Calculated properties

We ran rev-vdW-DF2 on the band of the Si-O stretch of O bonded to Ru and Si (the higher in wavenumber of 2 such; one mode per cell) at the reacting site after the step O-H* + O-Ru(C5H5)* → (O)2Ru* + CpH (earlier: RuCp2 binds at O-H and loses Cp as CpH) on amorphous SiO2 with a surface OH density of 4.1 nm⁻² (1.5 nm² cell) (remark: one small patch, and a learned potential made the glass; the product may have lower forms) and found that its average length of the stretching bonds is 1.618 Å. We ran rev-vdW-DF2 on the band of the O-H stretch of hydrogen-bonded OH bonded to two Al (the higher in wavenumber of 2 such; one mode per cell) at the reacting site after the step O-H* + HfCl4 → O-HfCl3* + HCl on amorphous Al2O3 with 7.2 OH per nm² (1.1 nm² cell) (remark: one small patch, and a learned potential made the glass; other bonds also changed, which the equation doesn't show; the product may have lower forms) and found that its average length of the stretching bonds is 0.994 Å. We ran rev-vdW-DF2 on the band of the Si-O stretch of O bonded to Mo and Si (mixed with the antisymmetric Mo-O stretch of O bonded to Mo and Si; the lower in wavenumber of 2 such; one mode per cell) at the reacting site after the step O-H* + O-MoO2Cl* → (O)2MoO2* + HCl (earlier: MoO2Cl2 binds at O-H and loses Cl as HCl) on Si(100)-(2×1), with one OH and one H on each dimer, and every OH on the same side of the row (1.2 nm² cell) (remark: the product may have lower forms) and found that its average length of the stretching bonds is 1.704 Å. We ran r2SCAN+rVV10 on the band of the Si-N stretch of NH2 bonded to Hf and Si (the lower in wavenumber of 2 such; one mode per cell) at the reacting site after the step N-H* + N-HfCl3* → (N)2HfCl2* + HCl (earlier: HfCl4 binds at N-H and loses Cl as HCl) on (0001) face of beta-Si3N4 carrying 6.0 NH2 sites and 6.0 NH sites per nm² (1.5 nm² cell) (remark: the product may have lower forms) and found that its average length of the stretching bonds is 1.781 Å and its Cartesian force constant of the bonded pair projected onto the bond axis is 14.6 eV/Å². We ran rev-vdW-DF2 on the band of the O-H stretch of OH bonded to Al and In (one mode per cell) at the reacting site before the step O-H* + O-AlMe2* → (O)2AlMe* + CH4 (earlier: AlMe3 monomer binds at O-H and loses Me as CH4) on amorphous InGaZnO4 with 6.9 OH per nm² (1.2 nm² cell) (remark: one small patch, and a learned potential made the glass) and found that its average length of the stretching bonds is 0.971 Å.